Simulation summary

Y5GaSe4 (I4/m, tetragonal) by GGA-PBEsol => ΔHf -1.66 eV per atom
Ti3Sn2N5 (C2/m, monoclinic) by BEEF-vdW (remark: doubtful: it includes the strain energy of another functional's geometry) => ΔHf -0.54 eV per atom
CsNa2Li3Bi2 (P3m1, trigonal) by GGA-PBEsol => ΔHf -0.41 eV per atom
CsK2OsO4 (I-4m2, tetragonal) by GGA-PBEsol => ΔHf -1.38 eV per atom
Ti2MnF9 (P-3m1) by HSE => ΔHf -3.43 eV per atom
cation-ordered rock salt trilithium niobate by WC (remark: doubtful: it includes the strain energy of another functional's geometry) => ΔHf -2.49 eV per atom
CsKNaP (P-3m1, trigonal) by PBEsol+D3(BJ) (remark: doubtful: it includes the strain energy of another functional's geometry) => ΔHf -0.32 eV per atom
Sc2Co2Zn (Immm, orthorhombic) by vdW-DF2 (remark: doubtful: it includes the strain energy of another functional's geometry) => ΔHf -0.40 eV per atom